Computed values

At the r²SCAN ΔSCF level, B on Al's site next to O on N's site in wurtzite AlN [P63mc] (charge +1, atom: O with 3 Al at 1.83 to 1.84 Å, part of the defect) (remark: such values missed their lab check) shows an O 1s core-level binding energy shift relative to substitutional O on the N site in charge state +1 of -1.22 eV, an initial-state term of ΔEB(O 1s) (reference: O on the N site, defect charge +1) of -1.40 eV and an O 1s XPS shift due to final-state effects (referenced to oxygen substituting for nitrogen in the +1 charge state) of 0.18 eV.

At the r2SCAN level, an O atom (bonded to 3 In; 2.13 Å from the defect) at interstitial H (charge -1; as a hydroxyl; nearest metals In at 2.6 Å, In at 2.7 Å, In at 3.0 Å, Zn at 3.0 Å and In at 3.2 Å) in amorphous In-Ga-Zn oxide (In:Ga:Zn = 4:2:3) (remark: not checked against measurements; a learned potential made the glass; metals trap two of the electrons, and in HSE06 such forms are almost never as stable as charge +1; without the cell's charged background, about 0.2 eV higher per unit of positive charge; with the core hole its sign may differ) shows an O 1s binding energy shift in the initial-state approximation, relative to the O mean in the pristine film of -0.13 eV and an initial-state O 1s core-level shift (CLS) from the same atom's binding energy in the pristine structure of 0.15 eV.

According to r²SCAN ΔSCF on HSE06 geometries, a Si atom (bonded to 4 O at 1.56 to 1.76 Å; 0.0 Å from the defect's centre; 4.3 Å into the amorphous SiO2 from the interface at the Si face (0001) of 4H-SiC) at a Si dangling bond (backed by three O) (charge +1; 4.3 Å into the amorphous SiO2 from the interface at the Si face (0001) of 4H-SiC) in a stack of SiO₂ on 4H-SiC(0001) and (000-1) (remark: atoms' shifts narrowly missed their lab check; one small model of the interface; the frozen core made Si's shifts 12% too large in test molecules) has a ΔEB(Si 2p) relative to the same atom in the defect-free system of 2.36 eV.

At the HSE06+rVV10 on r²SCAN+rVV10 geometries level, lone Cu atom on a substrate-free pristine 1T-PtSe₂ single layer (remark: the same calculation in r2SCAN+rVV10 missed its lab check) shows a binding energy at the most stable site, relative to the free atom (positive = bound) of 1.75 eV and a saddle-point energy for permeation relative to the free atom of -0.19 eV.

At the ωB97X-D3(BJ) level, gaseous ZrCl3(OPh)⁺ (doublet, cation of: trichloro(phenoxo)zirconium) shows a center-to-ligand Zr-Cl separation of 2.289 angstrom, a Zr–O distance of 2.025 angstrom, a smallest Cl–Zr–Cl bond angle of 111 °, a largest chlorine–zirconium–chlorine bond angle of 113 °, a smallest Cl–Zr–O valence angle of 105 ° and a θ_max(Cl–Zr–O) of 108 °.

According to ωB97X-D3(BJ), gaseous BCl3(NH3)⁻ (doublet, in loosely held pieces, anion of: amminetrichloroboron) (remark: the ion is at best metastable) has an E_ZPE of 1.155 eV, a lowest harmonic frequency of 65 cm⁻¹ and a maximum harmonic wavenumber ν̃_max of 3582 cm⁻¹.

According to binary-encounter-Bethe (BEB) theory on Hartree-Fock orbitals with an ωB97M-V threshold, gaseous ScI2(OH) (name: hydroxodiiodoscandium) (remark: not checked against measurements; Hartree-Fock's electronic state may differ from DFT's) has a maximum total electron ionization cross section σ_max of 15.5 Å² and a peak position of the electron-impact ionization cross section of 58 eV.

According to r2SCAN, interstitial H in amorphous In-Ga-Zn oxide (In:Ga:Zn = 5:1:6) (162-atom sample no. 2) (remark: a learned potential made the glass; not checked against measurements; the RPA puts such levels lower in energy) has a (+1/-1) CTL below the CBM (minimum-energy site for each charge, hydridic H only at -1) of -1.00 eV.

According to PBEsol, diffusion of the Co vacancy along the coincidence interface of Si-terminated CoSi2(111) with N-terminated wurtzite AlN(000-1) (9:13 supercell match, relative rotation 13.9°, with the strain (0.7% and 0.7%) applied to AlN) (remark: the same calculation in r2SCAN missed its lab check; an idealized interface) has a diffusion barrier along [-101] of 2.31 eV, a diffusion barrier along [1-21] of 2.59 eV, an excess migration barrier over bulk for the easiest direction of -0.25 eV and a migration barrier in the easiest direction minus the bulk's, plus the segregation energy of -1.33 eV.

At the one-shot HSE06 on r²SCAN+rVV10 orbitals and geometries level, a substrate-free HfO₂ film 6 cation layers thick, cut parallel to the (110) plane of the tetragonal P42/nmc crystal (Miller indices referred to a 3.6 × 3.6 × 5.2 Å cell, clean surface, symmetry-constrained) (remark: not checked against measurements; keeps its phase only while its symmetry is held) shows a surface energy σ (mean of both faces) of 1.87 J/m2 and an E_rel (reference: bulk monoclinic P21/c) of 660.2 meV per cation.

According to a collision-limit estimate on PBE0-D3(BJ), the gas-phase reaction [In(NMe2)]2 → 2 In(NMe2) (remark: not checked against measurements) has a common logarithm of an upper bound on the high-pressure-limit rate constant in s⁻¹ at 200 °C of 6.4, a common logarithm of an upper bound on the high-pressure-limit rate constant in s⁻¹ at 300 °C of 8.5 and a common logarithm of an upper bound on the high-pressure-limit rate constant in s⁻¹ at 400 °C of 9.9.

According to LDA, rutile TiO2 with 1 Sn for Ti in 8 formula units ((110) film clamped to the lattice of SnO2, space group Cm, the ideal rutile cell's axes a ≤ b, single domain at 0 K and fixed strain) (remark: the same calculation in r2SCAN+rVV10 missed its lab check; the cell is polar, so this may be a frozen ferroelectric's response; undoped rutile TiO2 comes out much too soft) has an isotropic average of the static dielectric tensor of 74.8, a static k value in the film thickness direction of 79.6, a static dielectric constant along a of 67.8, a b-axis static dielectric constant of 67.8 and a zero-frequency relative permittivity for E ∥ c of 88.8.

According to B3LYP-D4/C-PCM, HO₂⁻-induced Al–O scission in Al(OH)₂(H₂O)-OAl(OH)₂(H₂O) (a cluster mimicking Al₂O₃) in aqueous medium via a pathway that preserves the reagent's O–O bond (3 extra explicit H2O, [etchant] = 1 M, incoming ligand coordinates to the metal first) (remark: this method missed its lab check; the metal has fewer neighbors than in many solids, so may react far more easily than its film; the metal may hold too few waters; ωB97M-V's barriers on metals are below measured ones; forms with a further bridge, which can be much lower, were left out) has a free energy rise between the two structures that determine the ωB97M-V barrier (25 °C) of 53.6 kJ mol⁻¹.

At the HSE06 level, cubic niobium carbide (remark: not checked against measurements) shows a spin-summed Fermi surface area of 42.6 Å⁻², a mean Fermi velocity vF of 9.95 ×10⁵ m/s and a DOS at EF of 0.301 states/(eV atom).

At the HSE06 + transition-state theory with r²SCAN prefactors level, V_O in a-In-Zn-O (In:Zn = 2:1) (site-averaged) (remark: a learned potential made the glass; not checked against measurements) shows a log10 of the vacancy hop rate (s⁻¹), lowest-barrier hop, charge state +2, 100 °C of 4.5, a log10 of the vacancy hop rate (s⁻¹), lowest-barrier hop, charge state +2, 250 °C of 7.0 and a log10 of the vacancy hop rate (s⁻¹), lowest-barrier hop, charge state +2, 400 °C of 8.2.

At the rev-vdW-DF2 level, Al/Co-terminated CoAl(110) with adsorbed AlH shows a nearest surface Co distance from adsorbate Al of 2.37 angstrom, a shortest Al(adsorbate)–Al(surface) bond length of 2.77 angstrom and an Al-H bond length of the adsorbed species of 1.59 angstrom.